Calculated properties

We ran rev-vdW-DF2 on the surface reaction CH3OH* → CH2OH* + H* over Ru(0001) in the presence of 2.5 adsorbed acac groups per nm² (1.59 nm² cell, acac: acetylacetonate) (remark: this method missed its lab check on clean surfaces' barriers; the barrier may be too high, as the path starts above the reactants' lowest state) and found that its activation barrier from the adsorbed reactant is 1.16 eV, its reverse activation barrier from the separately adsorbed products is 1.24 eV and its energy of the transition state relative to the gas-phase reactant is 0.32 eV.